Crystal & System & Theory & Remark & Electron binding energy of occupied level 13, numbered downward from the highest with degenerate levels taken together [eV] & Electron binding energy of occupied level 14, numbered downward from the highest with degenerate levels taken together [eV] & Electron binding energy of occupied level 15, numbered downward from the highest with degenerate levels taken together [eV] & Electron binding energy of occupied level 16, numbered downward from the highest with degenerate levels taken together [eV] & Electron binding energy of occupied level 17, numbered downward from the highest with degenerate levels taken together [eV] & Electron binding energy of occupied level 18, numbered downward from the highest with degenerate levels taken together [eV] \\
\hline
gaseous Ti(NEt2)4 & name: tetrakis(diethylamido)titanium & G0W0@ωB97X-D3(BJ)//ωB97X-D3(BJ) & not checked against measurements & 14.0 & 14.3 & 15.0 & 15.4 & 15.9 & 16.3 \\
gaseous MoCl(NMe2) & name: chloro(dimethylamido)molybdenum & G0W0@ωB97X-D3(BJ)//ωB97X-D3(BJ) & not checked against measurements & 12.5 & 12.9 & 13.6 & 14.4 & 15.6 & 16.0 \\
gaseous NC4H8 & name: the neutral radical of the pyrrolidino ligand & G0W0@ωB97X-D3(BJ)//ωB97X-D3(BJ) & not checked against measurements & 18.7 & 19.1 & 19.6 & 19.7 & 23.4 & 24.1 \\